Simulation summary

I-42d ZnSnAs2(100) on F-43m CuI(100), fit 2 by r2SCAN+rVV10 with dielectric-dependent hybrid r2SCAN band edges (remark: not checked against measurements) -> ΔEv (ZnSnAs2 relative to CuI) 0.17 eV
Fm-3m CaF2(111) on R-3m Bi2Te3(0001) by r2SCAN+rVV10 with HSE06 band edges -> ΔEv (CaF2 relative to Bi2Te3) -4.45 eV, ΔEc (CaF2 relative to Bi2Te3) 4.96 eV
FeSe2(001) (Pnnm) covered by LiCoO2(0001) (R-3m) by r2SCAN+rVV10 with HSE06 band edges -> ΔEv (LiCoO2 relative to FeSe2) -1.13 eV, ΔEc (LiCoO2 relative to FeSe2) 1.56 eV
B6P(10-11) (R-3m) covered by CsPbBr3(110) (Pm-3m) by r2SCAN+rVV10 with HSE06 band edges (remark: this method missed its lab check) -> ΔEv (CsPbBr3 relative to B6P) 0.06 eV, ΔEc (CsPbBr3 relative to B6P) -2.35 eV
F-43m InAs(100) on F-43m ZnTe(100), fit 2 by r2SCAN+rVV10 with HSE06 band edges -> ΔEv (InAs relative to ZnTe) -0.12 eV
HfO2(001) (P4_2/nmc) covered by BaTiO3(100) (P4mm) by r2SCAN+rVV10 with HSE06 band edges -> ΔEv (BaTiO3 relative to HfO2) 1.06 eV, ΔEc (BaTiO3 relative to HfO2) -1.96 eV
AlInAs2(001) (P-4m2) [zincblende (100)] covered by LaAsTe(001) (Pnma) by r2SCAN+rVV10 with HSE06 band edges -> ΔEv (LaAsTe relative to AlInAs2) -0.11 eV
R3m GeTe(11-20) on Cc Cu2SiS3(010) by r2SCAN+rVV10 with HSE06 band edges (remark: this method missed its lab check) -> ΔEv (GeTe relative to Cu2SiS3) 0.61 eV
Y2Si2O7(110) (C2/m) covered by Bi2OS2(001) (P4/nmm) by r2SCAN+rVV10 with HSE06 band edges -> ΔEv (Bi2OS2 relative to Y2Si2O7) 2.47 eV, ΔEc (Bi2OS2 relative to Y2Si2O7) -3.48 eV
GeTe(11-20) (R3m) covered by Na2O(111) (Fm-3m) by r2SCAN+rVV10 with HSE06 band edges (remark: this method missed its lab check) -> ΔEv (Na2O relative to GeTe) -0.50 eV
Cd2GeAs4(100) (Pnma) covered by GaS(0001) (P6_3/mmc) by r2SCAN+rVV10 with HSE06 band edges -> ΔEv (GaS relative to Cd2GeAs4) -1.21 eV, ΔEc (GaS relative to Cd2GeAs4) 0.33 eV
CuCl(110) (F-43m) covered by Si3Ge(112) (P-4m2) [diamond structure (110)] by HSE06 hybrid DFT (remark: this method missed its lab check) -> ΔEv (Si3Ge relative to CuCl) 0.49 eV
P-6c2 BaTiSi3O9(11-20) on Pnnm FeSe2(001) by r2SCAN+rVV10 with HSE06 band edges -> ΔEv (BaTiSi3O9 relative to FeSe2) -3.17 eV, ΔEc (BaTiSi3O9 relative to FeSe2) 0.34 eV
P4/nmm CaHCl(001) on Fd-3m ZnGa2O4(100) by r2SCAN+rVV10 with HSE06 band edges (remark: this method missed its lab check) -> ΔEv (CaHCl relative to ZnGa2O4) -0.48 eV, ΔEc (CaHCl relative to ZnGa2O4) 0.03 eV
ZnSnSb2(100) (I-42d) covered by GaSb(100) (F-43m), lattice match 3 by HSE06 hybrid DFT (remark: not checked against measurements) -> ΔEv (GaSb relative to ZnSnSb2) -0.08 eV, ΔEc (GaSb relative to ZnSnSb2) 0.21 eV
MgGeAs2(001) (I-42d) covered by AlInAs2(001) (P-4m2) [zincblende (100)] by r2SCAN+rVV10 (remark: not checked against measurements) -> ΔEv (AlInAs2 relative to MgGeAs2) 0.00 eV, ΔEc (AlInAs2 relative to MgGeAs2) -0.09 eV